* (110)-oriented NaCl-type cadmium selenide surface, 6.0 Å slab: DFT (LDA) surface formation energy 0.79 J/m^2
* HfZrZn (I4mm), (110) surface, 9.1 Å film: DFT-PBE (remark: doubtful: it includes the strain energy of another functional's geometry) surface formation energy 1.71 J/m^2
* tetragonal SeS (selenium monosulfide) (P4/mmm), (001) slab, 11.0 Å slab: DFT (LDA) surface formation energy 0.27 J/m^2
* (100)-oriented tetragonal Ga2InSb3 surface (I-4m2), 8.8 Å slab: DFT (LDA) (remark: doubtful: it includes the strain energy of another functional's geometry) surface formation energy 0.61 J/m^2